DFT results

Formula & Space group & Method & Result \\
\hline
V3Zr & Fm-3m, No. 225 & r²SCAN+SOC & DOS within ~0.2 eV of EF 1.612 states/eV per atom; ⟨vF⟩ 3.445 10⁵ m/s \\
TaTiBa2O6 & Fm-3m, No. 225 & mBEEF & DOS within ~0.2 eV of EF 0.239 states/eV per atom \\